Simulation summary

tetragonal InU [No. 123] by PBEsol+SOC (remark: doubtful) → net magnetic moment 0.74 μB per atom
tetragonal GaCr [No. 119] by optB88-vdW → net magnetic moment 0.00 μB per atom
orthorhombic Mn4Sr2Si3Ge [No. 38] by r²SCAN (remark: doubtful: the cells may be in different spin or electronic states, so their differences needn't come from the stated change) → net magnetic moment 1.57 μB per atom
tetragonal Rh2CrCa [No. 123], under 6 GPa pressure by WC → net magnetic moment 0.48 μB per atom
trigonal IrMnLiO6 [No. 149] by GGA-PBEsol (remark: doubtful) → net magnetic moment 0.13 μB per atom
tetragonal MnCsSb [No. 129] by SCAN → net magnetic moment 0.00 μB per atom
CsNaMnCl4Br2 [I-4m2] by revTPSS → net magnetic moment 0.33 μB per atom
Mn2FePtNi2 [P4mm] by WC → net magnetic moment 1.93 μB per atom